First-principles data

TiMn4BeGa2 (R3m) was studied in DFT-r2SCAN, where its V/N equals 14 Å³ per atom.